Simulation summary

At the HISS level, cubic Mo$_6$RuCo in Pm-3 (on the lattice of V6RuCo) shows a calculated bandgap energy of 0.00 eV.

According to HSE, cubic ZrV$_3$ in Fm-3m has a calculated bandgap energy of 0.00 eV.

At the TASK level, GaAl2As3 in I-4m2 (+2.4% biaxial strain in the (110) plane, other dimensions held) shows a calculated bandgap energy of 2.13 eV.

According to r²SCANh, orthorhombic InGa$_2$AlAs$_4$ in Pmm2 (-0.8% biaxial strain in the (001) plane) has a calculated bandgap energy of 1.40 eV.